DFT results

Task: estimate the r2SCAN on HSE06 geometries result for Ag on Si's site in 4H-SiC (space group P63mc) (4H polytype, charge -2, spin 1/2, on the hexagonal site of Si, about C1 symmetry, nucleus: Si with 4 C at 1.81 to 1.90 Å, 1.81 Å from the atom with the most spin, mean of 2 alike) (remark: the isotropic part lacks core polarization).
Answer: isotropic ²⁹Si hyperfine coupling a 15.8 MHz and axial ²⁹Si hyperfine coupling b (A∥ = a + 2b) 0.24 MHz

Q: What does DFT-HSE06 give for a complex of a chromium interstitial and a zinc substitutional (Cr_i–Zn_Si) in diamond cubic Si (space group Fd-3m, #227) (charge 0, spin 2, about Cs symmetry, nucleus: Si with 3 Si at 2.34 to 2.36 Å, 1 Zn at 2.53 Å and 1 Cr at 2.61 Å, 2.61 Å from the atom with the most spin, mean of 2 alike) (remark: the isotropic part lacks core polarization)?
A: The isotropic ²⁹Si hyperfine coupling a is 21.8 MHz and the axial ²⁹Si hyperfine coupling b (A∥ = a + 2b) is 2.96 MHz.